| Compound | Space group | Case | Method | Remark | Result |
|---|---|---|---|---|---|
| near-interface In_P in the Al2O3/In-terminated InP(001) system | - | 4.7 Å into the InP from interface 2, the lower cation-terminated (001) face of InP against Al2O3, at a site bonded to 4 In | HSE06 | one site in one model; one charge is only metastable; this method missed its lab check | Franck–Condon (vertical) charge transition level, -1 → -2, above the InP valence band edge 1.66 eV; energy gained by relaxing the defect in charge state -2 from the geometry of charge state -1 0.26 eV; Franck–Condon (vertical) charge transition level, -2 → -1, above the InP valence band edge 1.14 eV; energy gained by relaxing the defect in charge state -1 from the geometry of charge state -2 0.26 eV; ΔQ between the relaxed geometries of charge states -1 and -2 3.6 amu^½ Å |
| cubic Al4Sb3As | No. 215 | Ru incorporated on the Al sublattice (Ru(Al)), atomically ordered alloy | r2SCAN+rVV10 with HSE06 band edges | - | no-phonon line energy for electron trapping by the defect in charge state +1 0.84 eV; reorganization energy for electron capture by the q = +1 defect 0.11 eV; average phonon energy ⟨ħω⟩ for electron trapping at a defect of charge +1 28 meV; lower bound on the electron–phonon coupling strength (Huang–Rhys S) for electron capture at defect charge +1 4.0; classical electron capture barrier ΔEb (initial charge +1) 1.18 eV; spectral width of the emission at T = 300 K (e⁻ capture, initial q = +1) 0.19 eV |
| F-terminated α-quartz SiO2(0001) (9.7 F/nm²) | - | etch step (*O)2SiF2 + HF(g) + H2O(g) → (*O)SiF3 + *OH + H2O(g) (HF breaking the Si-O back bond, with H2O as the proton's relay), A_cell = 1.44 nm² | r2SCAN+rVV10 | the saddle may be that of another motion | Δμ⊥ per cell (initial surface → TS, outward positive) 0.37 e Å |
| amorphous In-Ga-Zn oxide (In:Ga:Zn = 2:1:2) | - | O atom (bonded to 2 In and 2 Zn; 3.51 Å from the defect) at an O vacancy (charge 0; the missing O was bonded to 3 In and 1 Zn; nearest metals In at 1.7 Å, Zn at 1.8 Å, In at 2.1 Å, In at 2.6 Å and Zn at 3.5 Å) | r²SCAN | not checked against measurements; a learned potential made the glass; with the core hole its sign may differ | initial-state oxygen 1s core-electron binding energy minus its mean value in the film without defects 0.26 eV; O 1s BE shift (initial state only, same atom, defective minus pristine) 0.02 eV |